{"formula": "CsRbFCl", "sg": "No. 99", "case": "+0.5% [110] uniaxial strain", "xc": "HSE06@PBE", "theoretical VBM–CBM gap [eV]": 6.21}